Within r²SCAN ΔSCF on r²SCAN+rVV10 geometries, a surface Ru atom (bonded to 6 Al and 4 Ru, and to O of the adsorbate; level with the adsorbate-free surface's top heavy atom; one of 4 alike) beside reacted O2 (split into 2 × O (on Al and Ru)) on clean RuAl(110) surface (coverage 1.00 per nm²) (remark: its lab check passed, but had no case like this; other products may be lower) is found to have a ΔE_B(Ru 3d5/2) relative to the substrate line of -0.08 eV, an initial-state contribution to the Ru 3d5/2 core-level shift relative to the substrate peak of 0.05 eV and a core-hole screening contribution to the Ru 3d5/2 BE shift relative to the substrate signal of -0.13 eV.